Crystal & Case & Functional & Remark & E$_{ads}$ − E$_{ads}$(clean surface), positive if weaker [eV] \\
\hline
SiH$_2$Cl$_2$ adsorbate on Si-terminated NbSi$_2$(10$\bar{1}$2) bearing 6.5 Br atoms nm⁻² & surface cell area 1.53 nm² & r²SCAN+rVV10//rev-vdW-DF2 & the same calculation in rev-vdW-DF2 missed its lab check on clean surfaces; the surface itself rearranges; an adsorbed state may be short-lived; it binds differently on the clean surface & 0.57 \\